First-principles data

Crystal & Symmetry & Method & Remark & net spin moment [μB per atom] \\
\hline
YTa$_{3}$N$_{6}$ (yttrium tantalum nitride) & P2$_{1}$/m & DFT (r2SCAN) & - & 0.00 \\
O$_{7}$SSrTa & P$\bar{1}$ & DFT (r2SCAN) & the magnetic order is undecided & 0.05 \\